HSE gives N_O in a-Ga2O3 (at the position of a host O atom formerly bound to Ga (1.82 Å), Ga (1.87 Å) and Ga (2.16 Å)) (remark: a learned potential made the glass; not checked against measurements, and a related check on crystals missed; one site in one model) a (+/-) CTL above the VBM of 1.79 eV.
HSE predicts that a substitutional chromium impurity at the silicon site in 4H-CSi (energetically preferred configuration in each charge state) (remark: not checked against measurements) has a V_rel (q = 0) of 2.9 Å3, a rate of change of formation energy with (001) in-plane biaxial tensile strain at charge 0 of -88 meV/% and a formation energy change per unit tensile strain under [100] uniaxial stress, defect charge 0 of -35 meV/%.
scalar-relativistic CCSD(T) predicts that the V + Pb system (two neutral atoms in free space) (lowest-energy electronic solution found, vs. two non-interacting atoms) (remark: not checked against measurements) has an interaction energy at a separation of 0.45 Å of 3381.8 eV, an interaction energy at a separation of 0.5 Å of 2463.7 eV, an interaction energy at a separation of 0.6 Å of 1365.6 eV, an interaction energy at a separation of 0.7 Å of 778.7 eV, an interaction energy at a separation of 0.8 Å of 466.1 eV and an interaction energy at a separation of 0.9 Å of 292.8 eV.
r²SCAN with semicore states gives a Ga atom (bonded to 4 O at 1.82 to 1.98 Å) in amorphous Ga-Zn oxide (Ga:Zn = 2:1) (defect-free, quenched sample 2) (remark: such values missed their lab check; a learned potential made the glass) a ⁷¹Ga quadrupolar coupling constant C_Q of 28.9 MHz.
scalar-relativistic r²SCAN gives the Ne + As system (two neutral atoms in free space) (lowest-lying state found, unrestricted orbitals) a twice the total spin projection (2S_z) at 0.15 Å of 1, a twice the total spin projection (2S_z) at 0.2 Å of 1, a twice the total spin projection (2S_z) at 0.25 Å of 1, a twice the total spin projection (2S_z) at 0.3 Å of 1, a twice the total spin projection (2S_z) at 0.35 Å of 1 and a twice the total spin projection (2S_z) at 0.4 Å of 1.
HSE06 on r²SCAN geometries predicts that a Ga atom (bonded to 4 O; 3.61 Å from the defect) at interstitial H (charge -1; as H on metal; nearest metals In at 1.7 Å, In at 3.1 Å, In at 3.3 Å, Ga at 3.6 Å and Zn at 3.7 Å) in amorphous oxide with a metal composition of In:Ga:Zn = 3:1:2 (remark: such values missed their lab check; a learned potential made the glass; usually not the lowest form at this charge) has a ⁷¹Ga quadrupolar coupling constant C_Q of -10.6 MHz.
GGA-PBEsol predicts that wurtzite ZnO with 66.7% Mg on the cation sublattice (single-domain (0001) epitaxial film, -2% biaxial strain, alloy modeled by one Mg32Zn16O48 SQS) (remark: not checked against measurements) has a piezoelectric stress coefficient e33 of 1.25 C m⁻², a piezoelectric stress coefficient e31 of -0.71 C m⁻², a piezoelectric stress coefficient e15 of -0.54 C m⁻² and an effective e31 of a clamped film of -1.31 C m⁻².
HSE predicts that the nitrogen–vacancy complex (N(As)–V(As)) in AsGa (energetically preferred configuration in each charge state) has a relaxation volume in charge state +1 with the Fermi level at the valence band maximum of -36.2 Å3, a relaxation volume for q = +1, EF at the CBM of -17.3 Å3, a biaxial strain coefficient of the defect formation energy ((001) plane, tensile positive), lowest value over all orientations, charge state +1, Fermi energy at the valence-band edge of 113 meV/%, a biaxial strain coefficient of the defect formation energy ((001) plane, tensile positive), highest value over all orientations, charge state +1, Fermi energy at the valence-band edge of 262 meV/%, a minimum ∂E_form/∂ε over orientations, uniaxial tension along [110] with lateral relaxation, charge state +1, Fermi level at Ev of 27 meV/% and a maximum strain derivative of the defect formation energy over orientations, uniaxial tension along [110], charge state +1, Fermi level at the VBM of 188 meV/%.
rev-vdW-DF2 gives SiH2CH3 on Co(0001) (remark: this method missed its lab check) an E_form (ref. CH4(g), SiH4(g), H2(g)) of -1.58 eV.
GGA-PBEsol predicts that wurtzite Al0.67Sc0.33N with 8.33% In on the cation sublattice (stress-free, Al28Sc16In4N48 SQS supercell, one configuration, monodomain) (remark: not checked against measurements) has a piezoelectric stress coefficient e33 of 2.45 C m⁻², a piezoelectric stress coefficient e31 of -0.72 C m⁻², a piezoelectric stress coefficient e15 of -0.28 C m⁻² and an effective e31 of a clamped film of -2.35 C m⁻².
r²SCAN+rVV10//rev-vdW-DF2 gives the rearrangement of Ti(NH2)Br4* into Ti(HBr)(NH)Br3* on the N/Ti termination of TiN(100) (remark: this method puts whole depositions too far uphill) a ΔE_rxn (species adsorbed separately) of 1.33 eV.
HSE06 on r²SCAN geometries predicts that a Zn atom (bonded to 4 O; to 5 O without the defect; 2.38 Å from the defect) at an O vacancy holding one H (charge +1; as H on metal; the missing O was bonded to 1 In, 2 Ga and 1 Zn; nearest metals Ga at 1.8 Å, Ga at 2.1 Å, In at 2.2 Å, Zn at 2.4 Å and Zn at 3.6 Å) in amorphous In-Ga-Zn oxide (In:Ga:Zn = 1:2:1) (remark: such values missed their lab check; a learned potential made the glass) has a ⁶⁷Zn C_Q of 25.5 MHz.
harmonic transition-state theory on optB88-vdW//rev-vdW-DF2 predicts that the transfer of one hydrogen atom from adsorbed CH3CHC to the Mo/N-terminated β-Mo2N(001) surface to leave adsorbed CH2CHC (remark: the same calculation in rev-vdW-DF2 missed its lab check on barriers; the program warned about an electronic state) has a common logarithm of the rate constant of the back reaction in s⁻¹ per site, at 300 °C and unit coverages of 5.3.
transition-state theory on HSE06-D3(BJ)//r²SCAN+rVV10 gives the etch step (*O)3SiCl + HCl(g) + H2O(g) → (*O)2SiCl2 + *OH + H2O(g) (HCl breaking the Si-O back bond, with H2O as the proton's relay) on amorphous SiO2 surface bearing 4.1 OH per square nanometer (reacting Si initially has nearest neighbors O at 1.60, 1.62 and 1.64 Å and Cl at 2.04 Å and loses its bond to the one at 1.64 Å, 1.45 nm² cell) (remark: r2SCAN+rVV10 missed its lab check on barriers; one patch of a glass that a learned potential made; one site of one small amorphous model; the reference surface relaxed to a lower form; the surface is metastable, as it has a lower form) a log₁₀[k(25 °C)/s⁻¹] for reaction from the adsorbed complex of -8.4, a log₁₀[k(250 °C)/s⁻¹] for reaction from the adsorbed complex of 0.1 and a log₁₀[k(600 °C)/s⁻¹] for reaction from the adsorbed complex of 4.6.
HSE06 on r²SCAN+rVV10 geometries predicts that wurtzite GaN with 8.33% Sc on the cation sublattice (zero stress, one Ga44Sc4N48 SQS supercell, best unconstrained minimum-energy path found for switching 48 f.u.) has a calculated band gap (at the transition state) of 3.15 eV.
r²SCAN+rVV10//rev-vdW-DF2 gives the surface reaction CHCHCHCHC_ads → CHCHCH_ads + CHC_ads at the Al/Ni-terminated (110) surface of NiAl (remark: the same calculation in rev-vdW-DF2 missed its lab check) an intrinsic activation energy of the surface step, from the adsorbed reactant of 1.24 eV.